{"formula": "trigonal MgPbSrH6", "sg": "No. 156", "case": "+3.6% shear deformation between [0001] and [1-100]", "xc": "hybrid DFT (HSE06)", "calculated minimum direct energy gap [eV]": 2.960, "median photon energy hν for optical transitions [eV]": 5.387, "strain energy [meV atom⁻¹]": 1.152, "τ [GPa]": 0.840}